Compound & Space group & System & Theory & Theoretical band gap [eV] & experimental value \\
\hline
ordered In0.2Al0.8Sb & I-4 & - & HISS+SOC & 1.7 & - \\
Y2FeZnC & P4/mmm & +3.6% uniaxial strain along [110] & HSE12s & 0.0 & - \\
HgRb2SiSe4 & I-42m & - & PBEsol & 1.9 & - \\
ordered AgIn0.5Ga0.5Se0.5Te1.5 & P1 & pressure: 4 GPa & HSE06 & 1.3 & - \\
Pb2Fe & I4/mcm & - & LDA (VWN) & 0.0 & - \\
Mn3ZnS2Te2 & Pm & +3.6% shear strain between [001] and [010] & HSE06 & 2.2 & - \\
Pd2HfMg & Cmmm & - & SOGGA & 0.0 & - \\
2H-TaS2 & - & - & HSEsol & 0.0 & - \\
TiSn2S3Se3 & P3m1 & - & r2SCAN+D3(BJ) & 0.5 & - \\
CdHgZn2S4 & P3m1 & - & HSE06 & 1.8 & - \\
NaPSe3 & C2/m & - & HISS+SOC & 2.5 & - \\
H4GeNCl3 & R3 & pressure: 1 GPa & evGW@r2SCAN & 4.5 & - \\
dhcp Pd & - & uniaxial strain ∥ [11-20]: +1.6% & HSE12s & 0.0 & unstrained Pd (Fm-3m): band gap 0 eV (a metal, no gap) \\
zinc-blende BP & F-43m & +2% uniaxial strain along [110], other dimensions held & HSE06 & 1.8 & unstrained BP (F-43m): band gap 2.0 eV (298 K) \\
ordered Al0.5In0.5GaNAs & Pm & biaxially strained by +1.5% in the (001) plane & HSE06 & 0.5 & - \\
CdHg3Zn4S8 & P3m1 & - & PBEsol & 0.3 & - \\